Computed values

ωB97M-V//ωB97X-D3(BJ) predicts that the pre-reaction complex for the gas-phase abstraction reaction Zn(C<sub>2</sub>H<sub>5</sub>)<sub>2</sub> + H → Zn(C<sub>2</sub>H<sub>4</sub>)(C<sub>2</sub>H<sub>5</sub>) + H<sub>2</sub> (spin-1/2 state) (remark: not checked against measurements) has an enthalpy at 298 K with respect to the infinitely separated reactants of -70.2 kJ mol⁻¹. PBE0-D3(BJ)//ωB97X-D3(BJ) gives the product complex for the gas-phase protonolysis reaction Rh(CH<sub>2</sub>CHCH<sub>2</sub>)(CO)<sub>2</sub> + CH<sub>3</sub>OH → Rh(CH<sub>3</sub>O)(CO)<sub>2</sub> + CH<sub>3</sub>CHCH<sub>2</sub> (spin multiplicity 1) (remark: not checked against measurements) an enthalpy at 298 K with respect to the infinitely separated reactants of 6.9 kJ mol⁻¹.